Computed values

gas-phase reaction Ru(cod)(CO)3 → Ru(CO)3 + cod, cod: 1,5-cyclooctadiene by PBE0-D3(BJ) (remark: not checked against measurements) -> bond dissociation enthalpy at 298 K 241.9 kJ/mol, reaction entropy at 298 K and 1 bar 202 J/(mol K)
gas-phase reaction ReBr6 → ReBr5 + Br by CCSD(T)//PBE0-D3(BJ) (remark: spin-orbit coupling is treated only roughly; the program warned about an electronic state) -> bond dissociation enthalpy at 298 K 45.5 kJ/mol
gas-phase reaction TaCl4(NMe2) → TaCl4 + NMe2 by CCSD(T)//PBE0-D3(BJ) (remark: not checked against measurements) -> bond dissociation enthalpy at 298 K 317.3 kJ/mol
gas-phase reaction WF5(NHtBu) → WF5 + NHtBu by ωB97M-V//PBE0-D3(BJ) (remark: not checked against measurements; unsure, as CCSD(T) disagrees) -> bond dissociation enthalpy at 298 K 303.4 kJ/mol, Gibbs energy of reaction at 298 K and 1 bar 241 kJ/mol, Gibbs energy of reaction at 500 K and 1 bar 197 kJ/mol, Gibbs energy of reaction at 700 K and 1 bar 153 kJ/mol